Computed values

Task: estimate the transition-state theory on optB88-vdW//r2SCAN+rVV10 result for the reaction MoCl5 → MoCl4* + Cl* (opening one of the surface's Si-O bonds) on dehydrated surface of amorphous SiO₂ bearing strained, exposed Si centers and 1.4 free OH groups per square nanometer (cell footprint 1.45 nm², gas pressure set to 10 Pa) (remark: r2SCAN+rVV10 missed its lab check on sticking probabilities; an upper limit; no saddle was found; one patch of a glass that a learned potential made; the slab has a lower form).
Answer: log10 of the net rate per site in s⁻¹, ignoring competing reactions (150 °C) 4.2, log10 of the net rate per site in s⁻¹, ignoring competing reactions (250 °C) 4.1, log10 of the net rate per site in s⁻¹, ignoring competing reactions (350 °C) 4.1 and log10 of the net rate per site in s⁻¹, ignoring competing reactions (450 °C) 4.1

Q: What does transition-state theory on rev-vdW-DF2//r2SCAN+rVV10 give for the reaction Ru(PhEt)(Et-chd) → Ru(PhEt)* + Et-chd* (Ru(PhEt)(Et-chd) = (1-ethyl-1,4-cyclohexadiene)(ethylbenzene)ruthenium) at a full inhibitor layer of aniline (bound by aniline → C6H6N* + ½ H2; 1.9 per nm²) on clean (0001) facet of Ru (cell footprint 1.57 nm², gas pressure set to 10 Pa) (remark: not checked against measurements; a spectator ligand has slipped on or left its metal; an unconfirmed saddle; its electronic state is in doubt; the inhibitors move aside, over an unknown barrier; the product can fall back, so it assumes a further step that takes 1 s; with estimated vibrations)?
A: The log10 of the net rate per site in s⁻¹, ignoring competing reactions (150 °C) is -16.6, the log10 of the net rate per site in s⁻¹, ignoring competing reactions (250 °C) is -14.6 and the log10 of the net rate per site in s⁻¹, ignoring competing reactions (350 °C) is -14.6.

Task: estimate the transition-state theory on ωB97M-V//r2SCAN+rVV10 result for the reaction O-H* + Hf(NMe2)4 → O-Hf(NMe2)3* + HNMe2 (Hf(NMe2)4 = tetrakis(dimethylamido)hafnium) at a full inhibitor layer of (diethylamino)trimethylsilane (bound by SiMe3(NEt2) + H* → SiC3H9* + C4H11N; 2.5 per nm²), less one molecule per cell, on amorphous HfO₂ surface with an OH density of 6.7 nm⁻² (cell footprint 1.19 nm², gas pressure set to 10 Pa) (remark: not checked against measurements; from a constrained structure, not a true saddle; includes a rearrangement of the surface; one patch of a glass that a learned potential made; the top may be a constrained point on the way into the layer; with estimated vibrations).
Answer: log10 of the net rate per site in s⁻¹, ignoring competing reactions (150 °C) 4.1, log10 of the net rate per site in s⁻¹, ignoring competing reactions (250 °C) 4.1 and log10 of the net rate per site in s⁻¹, ignoring competing reactions (350 °C) 3.6

Q: What does transition-state theory on r2SCAN+rVV10 give for the reaction SiMe2Cl2 → SiC2H6* + Cl* + Cl* (in which further bonds part too; SiMe2Cl2 = dichlorodimethylsilane) on clean (110) facet of W (cell footprint 1.13 nm², gas pressure set to 10 Pa) (remark: this method missed its lab check on sticking probabilities; other bonds change too)?
A: The log10 of the net rate per site in s⁻¹, ignoring competing reactions (150 °C) is 4.1, the log10 of the net rate per site in s⁻¹, ignoring competing reactions (250 °C) is 3.5, the log10 of the net rate per site in s⁻¹, ignoring competing reactions (350 °C) is 3.0 and the log10 of the net rate per site in s⁻¹, ignoring competing reactions (450 °C) is 2.6.

Q: What does transition-state theory on r2SCAN+rVV10 give for the reaction [C4H9S]* + MoO2(acac)2 → acac* + [C4H9S]MoO2(acac) (MoO2(acac)2 = bis(acetylacetonato)dioxomolybdenum) at a full inhibitor layer of butanethiol (bound by BuSH → C4H9S* + ½ H2; 5.9 per nm²) on clean (110) facet of Mo (cell footprint 1.54 nm², gas pressure set to 10 Pa) (remark: not checked against measurements; a structure isn't fully relaxed; from a constrained structure, not a true saddle; its electronic state is in doubt; the final products' energy is unknown; with estimated vibrations)?
A: The log10 of the net rate per site in s⁻¹, ignoring competing reactions (150 °C) is -72.7, the log10 of the net rate per site in s⁻¹, ignoring competing reactions (250 °C) is -59.8 and the log10 of the net rate per site in s⁻¹, ignoring competing reactions (350 °C) is -51.1.

Task: estimate the transition-state theory on HSE06-D3(BJ)//r2SCAN+rVV10 result for the reaction OH* + EtOH → OEt* + H2O (EtOH = ethanol) on hydroxylated m-ZrO₂(-111) with 4.5 bridging OH/nm² (cell footprint 1.33 nm², gas pressure set to 10 Pa) (remark: r2SCAN+rVV10 missed its lab check on sticking probabilities; an upper limit; includes a rearrangement of the surface; no saddle was found).
Answer: log10 of the net rate per site in s⁻¹, ignoring competing reactions (150 °C) 4.6, log10 of the net rate per site in s⁻¹, ignoring competing reactions (250 °C) 4.5, log10 of the net rate per site in s⁻¹, ignoring competing reactions (350 °C) 4.5 and log10 of the net rate per site in s⁻¹, ignoring competing reactions (450 °C) 4.4

Task: estimate the transition-state theory on optB88-vdW//r2SCAN+rVV10 result for the reaction MoO2Cl2 → MoO2Cl* + Cl* on native oxide of tungsten, modeled as amorphous WO₃ with 4.1 OH per nm² (cell footprint 1.46 nm², gas pressure set to 10 Pa) (remark: r2SCAN+rVV10 missed its lab check on sticking probabilities; one patch of a glass that a learned potential made; the product can fall back, so it assumes a further step that takes 1 s; the saddle may be that of another motion; with estimated vibrations).
Answer: log10 of the net rate per site in s⁻¹, ignoring competing reactions (150 °C) -6.6, log10 of the net rate per site in s⁻¹, ignoring competing reactions (250 °C) -8.0, log10 of the net rate per site in s⁻¹, ignoring competing reactions (350 °C) -8.9 and log10 of the net rate per site in s⁻¹, ignoring competing reactions (450 °C) -9.6

Task: estimate the transition-state theory on ωB97M-V//r2SCAN+rVV10 result for the reaction [C5H7O2]* + Hf(NO3)4 → NO3* + [C5H7O2]Hf(NO3)3 at a full inhibitor layer of acetylacetone (enol) (bound by Hacac + NH2* → C5H7O2* + NH3; 3.4 per nm²) on amorphous Si₃N₄ with 4.3×10¹⁴ cm⁻² NH₂ and 4.3×10¹⁴ cm⁻² NH (cell footprint 1.16 nm², gas pressure set to 10 Pa) (remark: not checked against measurements; a higher saddle may lie on the way; from a constrained structure, not a true saddle; its edge-sharing tetrahedra may be unusually reactive; one patch of a glass that a learned potential made; the slab has a lower form; with estimated vibrations).
Answer: log10 of the net rate per site in s⁻¹, ignoring competing reactions (150 °C) -38.9, log10 of the net rate per site in s⁻¹, ignoring competing reactions (250 °C) -30.7 and log10 of the net rate per site in s⁻¹, ignoring competing reactions (350 °C) -26.3

Q: What does transition-state theory on optB88-vdW//r2SCAN+rVV10 give for the reaction MoCp2H2 → MoH(C5H5)2* + H* (MoCp2H2 = bis(cyclopentadienyl)dihydridomolybdenum) on amorphous Al2O3 with 7.2 OH per nm² (1.11 nm² cell, gas at 10 Pa) (remark: r2SCAN+rVV10 missed its lab check on sticking probabilities; one patch of a glass that a learned potential made; the product can fall back, so it assumes a further step that takes 1 s; the slab has a lower form; with estimated vibrations)?
A: The log10 of the net rate per site in s⁻¹, ignoring competing reactions (150 °C) is -20.5, the log10 of the net rate per site in s⁻¹, ignoring competing reactions (250 °C) is -18.8, the log10 of the net rate per site in s⁻¹, ignoring competing reactions (350 °C) is -18.0 and the log10 of the net rate per site in s⁻¹, ignoring competing reactions (450 °C) is -17.4.

Q: What does transition-state theory on optB88-vdW//r2SCAN+rVV10 give for the reaction HfCl4 → HfCl3* + Cl* at a full inhibitor layer of trimethoxy(propyl)silane (bound by Si(nPr)(OMe)3 → SiC5H13O2* + CH3O*; 1.7 per nm²) on bare (100) face of TiN (cell footprint 1.78 nm², gas pressure set to 10 Pa) (remark: not checked against measurements; from a constrained structure, not a true saddle; its electronic state is in doubt; with estimated vibrations)?
A: The log10 of the net rate per site in s⁻¹, ignoring competing reactions (150 °C) is 4.2, the log10 of the net rate per site in s⁻¹, ignoring competing reactions (250 °C) is 4.1 and the log10 of the net rate per site in s⁻¹, ignoring competing reactions (350 °C) is 4.0.

Q: What does transition-state theory on optB88-vdW//r2SCAN+rVV10 give for the reaction O-H* + Ru(EtCp)2 → O-Ru(EtCp)* + EtCpH (Ru(EtCp)2 = bis(ethylcyclopentadienyl)ruthenium) at a full inhibitor layer of butanethiol (bound by BuSH + OH* → C4H9S* + H2O; 3.1 per nm²), less one molecule per cell, on amorphous Ta₂O₅ surface with an OH density of 4.7 nm⁻² (cell footprint 1.27 nm², gas pressure set to 10 Pa) (remark: not checked against measurements; no saddle was found; one patch of a glass that a learned potential made; the products lie above the transition state; the slab has a lower form; with estimated vibrations)?
A: The log10 of the net rate per site in s⁻¹, ignoring competing reactions (150 °C) is -8.6, the log10 of the net rate per site in s⁻¹, ignoring competing reactions (250 °C) is -3.4 and the log10 of the net rate per site in s⁻¹, ignoring competing reactions (350 °C) is -1.1.

Q: What does transition-state theory on optB88-vdW//r2SCAN+rVV10 give for the reaction Ru(tmm)(CO)3 → Ru(tmm)(CO)2* + CO* (Ru(tmm)(CO)3 = tricarbonyl(trimethylenemethane)ruthenium) at a full inhibitor layer of 1-octanethiol (bound by OctSH → C8H17S* + ½ H2; 6.1 per nm²), less one molecule per cell, on clean (111) facet of Cu (cell footprint 1.48 nm², gas pressure set to 10 Pa) (remark: not checked against measurements; a higher saddle may lie on the way; an unconfirmed saddle; the inhibitors move aside, over an unknown barrier; the product can fall back, so it assumes a further step that takes 1 s; with estimated vibrations)?
A: The log10 of the net rate per site in s⁻¹, ignoring competing reactions (150 °C) is -44.0, the log10 of the net rate per site in s⁻¹, ignoring competing reactions (250 °C) is -38.1 and the log10 of the net rate per site in s⁻¹, ignoring competing reactions (350 °C) is -34.1.

Q: What does transition-state theory on r2SCAN+rVV10 give for the reaction HfCl4 → HfCl3* + Cl* at a full inhibitor layer of aniline (bound by aniline + OH* → C6H6N* + H2O; 3.8 per nm²) on model Ru native oxide: disordered RuO₂ overlayer on Ru(0001), 3.8 OH per nm² (cell footprint 1.57 nm², gas pressure set to 10 Pa) (remark: not checked against measurements; from a constrained structure, not a true saddle; its electronic state is in doubt; one patch of a glass that a learned potential made; other bonds change too; the product can fall back, so it assumes a further step that takes 1 s; the top may be a constrained point on the way into the layer; with estimated vibrations)?
A: The log10 of the net rate per site in s⁻¹, ignoring competing reactions (150 °C) is -8.9, the log10 of the net rate per site in s⁻¹, ignoring competing reactions (250 °C) is -8.0 and the log10 of the net rate per site in s⁻¹, ignoring competing reactions (350 °C) is -8.9.